At the r²SCAN level, Zn4Cd3Se7 (R3m) shows a theoretical direct band gap of 1.210 eV.

At the HSE level, Be2GeSiP4 (I-4) shows a theoretical direct band gap of 1.909 eV and a reciprocal of the direction-averaged inverse hole effective mass of 0.289 mₑ.